Simulation summary

OOH* on Ru(0001) was studied in rev-vdW-DF2 (remark: this method missed its lab check; a bond is so stretched that an adsorbate may be little more than its pieces; some starts fell apart, so it may be short-lived), where its formation energy (against H2O(g) and H2(g)) equals 2.63 eV.
Within DFT-HSE06, a near-interface hydrogen interstitial in Al2O3/4H-SiC(0001) (4.8 Å into the 4H-SiC from interface 2, the C face, (000-1), of 4H-SiC against Al2O3, bonded to 1 C + 1 Si at charge +1, bonded to 3 Si at charge -1, Fermi level at the VBM of 4H-SiC, against H2 molecules) (remark: one site in one model; not checked against measurements) is found to have a formation energy (charge +1) of 0.58 eV, a formation energy (charge 0) of 2.95 eV and a formation energy (charge -1) of 4.14 eV.
an O-O dimer formed by self-trapped holes (peroxide, defect charge +2) in an amorphous oxide with cation ratio In:Ga:Zn = 10:1:1 (on atoms within a few Å of an O site at the top of the valence band, originally bonded to Ga at 1.90 Å, Zn at 2.07 Å, In at 2.20 Å, In at 2.27 Å, Fermi level at the conduction band minimum, against the perfect film) was studied in HISS (remark: a learned potential made the glass; not checked against measurements, and a related check on crystals missed; one site in one model), where its formation energy (charge +2) equals 2.70 eV.
Sc(cyclo[CCHCHCHCH])Cp2 adsorbed on Sc/Si-terminated ScSi(010) (axes c < a < b) was studied in RPBE//rev-vdW-DF2 (remark: the same calculation in rev-vdW-DF2 missed its lab check), where its formation energy (against Sc(s), CH4(g) and H2(g)) equals 16.93 eV.
an interstitial O2 molecule in amorphous In-Ga-Zn oxide (In:Ga:Zn = 5:1:3) (mean over sites beside voids, Fermi level at the conduction band minimum, against O2 gas) was studied in HISS (remark: a learned potential made the glass; not checked against measurements, and a related check on crystals missed; without dispersion), where its formation energy (charge 0) equals 1.05 eV, its formation energy (charge -1) equals 0.06 eV and its formation energy (charge -2) equals -0.39 eV.
Within RPBE//rev-vdW-DF2, SiN(C(CH3)(NCH3))(CH3) adsorbed on Si-terminated IrSi(011) (axes b < a < c) (remark: the same calculation in rev-vdW-DF2 missed its lab check) is found to have a formation energy (against CH4(g), NH3(g), SiH4(g) and H2(g)) of 3.35 eV.
Within HSE06 (relaxed in HSE06), Cl interstitial in amorphous Ga-Zn-O (Ga:Zn = 2:1) (at a site where it rests at charge -1 as a chloride ion, with Cl bonded to Zn at 2.22 Å, Fermi level at the conduction band minimum, against ½Cl2) (remark: a learned potential made the glass; not checked against measurements; one site in one model) is found to have a formation energy (charge -1) of -1.22 eV.
Within RPBE//rev-vdW-DF2, SiF* on Rh(211) (remark: the same calculation in rev-vdW-DF2 missed its lab check) is found to have a formation energy (against HF(g), SiH4(g) and H2(g)) of -3.28 eV.
Within optB88-vdW//rev-vdW-DF2, Al(Me-amd)(CH3) adsorbed on Al/Ni-terminated NiAl(110) (Me-amd: N,N'-dimethylacetamidinate) (remark: the same calculation in rev-vdW-DF2 missed its lab check) is found to have a formation energy (against Al(s), CH4(g), NH3(g) and H2(g)) of 2.18 eV.
Within HISS, interstitial oxygen in low-density amorphous InGaZnO4 (5.53 g/cm³) (at a site where it rests at charge 0 as a peroxide ion, with O bonded to Ga at 1.87 Å, Zn at 1.95 Å, and O bonded to Zn at 1.96 Å, Zn at 2.19 Å, Fermi level at the conduction band minimum, against ½O2) (remark: a learned potential made the glass; not checked against measurements, and a related check on crystals missed; one site in one model; includes a lasting rearrangement of the glass) is found to have a formation energy (charge 0) of 1.14 eV.
Within DD-PBE0, a substitutional fluorine impurity (F_O) in amorphous In2O3 (mean over sites, Fermi level at the conduction band minimum, against ½F2 and ½O2) (remark: a learned potential made the glass; not checked against measurements; the sites that gave a value needn't be typical; some sites trap no further electrons; some of its traps are shallow in r2SCAN, and may ionise in a larger cell) is found to have a formation energy (charge -1) of 0.65 eV.
Within DD-PBE0, the molecular O2 interstitial defect in amorphous InGaO (In/Ga = 3/1) (at a site beside a void where it rests at charge 0 as a triplet O2 molecule, with O bonded to In at 2.64 Å, and O bonded to In at 2.51 Å, In at 2.51 Å, Fermi level at the conduction band minimum, against O2 gas) (remark: a learned potential made the glass; not checked against measurements, and a related check on crystals missed; without dispersion; one site in one model) is found to have a formation energy (charge 0) of 1.63 eV.